Relaxed structures from a DFT study of the aqueous cleavage of the Si-Si bond of Si(SiH3)F2-SiH3 (a cluster model of silicon) by HF2⁻; 2 further explicit waters

They can include metastable forms and fragments. Learned potentials proposed many of the starting structures.

The reactants' complex (4 F, 11 H, 2 O and 3 Si atoms, charge -1, singlet), relaxed in B3LYP-D4 in a continuum of water:
20
pbc="F F F"
F 0.119 -2.104 2.398
Si 0.59 -1.33 1.021
F 1.975 -2.169 0.716
Si 1.246 0.817 1.687
Si -0.958 -1.959 -0.621
F -1.676 0.089 1.486
F -2.194 1.75 0.002
O -0.329 1.962 -1.881
O 1.436 -0.082 -1.351
H 0.619 1.896 0.895
H 0.912 1.018 3.123
H 2.725 0.938 1.55
H -1.464 -0.812 -1.406
H -2.109 -2.652 0.018
H -0.318 -2.922 -1.559
H -0.777 1.804 -2.726
H -1.042 1.887 -1.196
H -1.933 0.906 0.758
H 2.332 0.285 -1.344
H 0.844 0.68 -1.572

The products' complex (4 F, 11 H, 2 O and 3 Si atoms, charge -1, singlet), relaxed in B3LYP-D4 in a continuum of water:
20
pbc="F F F"
F 1.861 -0.883 2.232
Si 0.36 -0.14 1.933
F -1.203 0.578 1.637
Si 1.325 1.834 1.111
Si 1.249 -0.853 -2.1
F -0.073 -0.346 3.504
F -0.088 -1.421 0.991
O -2.553 0.821 -0.735
O -2.364 -2.001 -0.708
H 1.018 2.951 2.049
H 0.733 2.192 -0.206
H 2.801 1.768 0.952
H 0.916 -2.292 -1.985
H 2.154 -0.459 -0.994
H 1.935 -0.611 -3.394
H -2.051 0.827 0.106
H -2.53 -1.04 -0.827
H -1.914 1.124 -1.399
H 0.012 -0.04 -2.045
H -1.589 -2.01 -0.121

An intermediate (4 F, 11 H, 2 O and 3 Si atoms, charge -1, singlet), relaxed in B3LYP-D4 in a continuum of water:
20
pbc="F F F"
F -0.983 -1.016 1.254
Si 0.5 -1.187 0.496
F 0.166 -2.866 0.243
Si 0.516 -0.696 -1.809
Si 2.365 -1.586 1.875
F -0.6 3.436 -2.049
F 0.774 0.571 0.81
O -1.02 2.45 0.132
O -3.04 0.606 0.226
H 0.607 -1.903 -2.677
H -0.735 0.023 -2.185
H 1.652 0.198 -2.167
H 3.588 -1.005 1.251
H 2.645 -3.026 2.132
H 2.198 -0.918 3.198
H -0.298 1.831 0.388
H -1.825 1.871 0.114
H -0.773 3.009 -1.149
H -2.443 -0.086 0.572
H -3.294 0.293 -0.656

An intermediate (4 F, 11 H, 2 O and 3 Si atoms, charge -1, singlet), relaxed in B3LYP-D4 in a continuum of water:
20
pbc="F F F"
F 0.801 -0.512 -1.765
Si 1.981 -0.054 -0.78
F 2.981 0.861 -1.65
Si 1.489 0.748 1.345
Si -0.998 -2.243 1.034
F -2.107 1.814 -0.819
F 2.855 -1.415 -0.656
O -2.596 -0.497 -1.173
O 0.566 2.156 -1.176
H 2.074 2.106 1.457
H 0.025 0.795 1.54
H 2.121 -0.133 2.356
H 0.51 -2.01 0.979
H -0.951 -3.768 1.091
H -1.165 -1.996 2.531
H -2.337 0.802 -0.961
H -2.128 -1.084 -0.455
H -3.547 -0.672 -1.068
H 0.827 3.014 -0.811
H -0.401 2.089 -1.02
